DFT results

Crystal  Case  Functional  Remark  Energy relative to the average O site (charge +2) [eV]
V_O in a-InGaZnO4  mean of O bonded to 2 In and 1 Ga  r²SCAN  a learned potential made the glass; not checked against measurements  -0.07